Simulation summary

HfO2 in No. 29, carbon-scandium pair (C(O)–Sc(Hf)), charge 0, spin 1/2, on the O site with 3 Hf at a mean 2.10 Å, about C1 symmetry, nucleus: O with 1 C at 1.42 Å, 1 Sc at 2.06 Å and 1 Hf at 2.14 Å, 1.42 Å from the atom with the most spin by hybrid DFT (HSE06) (remark: this charge is never the stable one; the electron may be partly the host's own) -> ¹⁷O principal hyperfine coupling constant (smallest in magnitude) 5.84 MHz, intermediate-magnitude principal value of the ¹⁷O hyperfine tensor 7.15 MHz, ¹⁷O A-tensor eigenvalue of largest magnitude -51.8 MHz, core contribution to the ¹⁷O Fermi contact term 15.1 MHz
alpha-Al2O3 in R-3c, C on Al's site next to Ca on Al's site, charge +1, spin 1/2, about C1 symmetry, nucleus: O with 4 Al at 1.87 to 2.04 Å, 2.74 Å from the atom with the most spin by hybrid DFT (HSE06) (remark: a lower, rearranged state exists) -> ¹⁷O principal hyperfine coupling constant (smallest in magnitude) -0.44 MHz, intermediate-magnitude principal value of the ¹⁷O hyperfine tensor -0.51 MHz, ¹⁷O A-tensor eigenvalue of largest magnitude -16.9 MHz, core contribution to the ¹⁷O Fermi contact term 4.36 MHz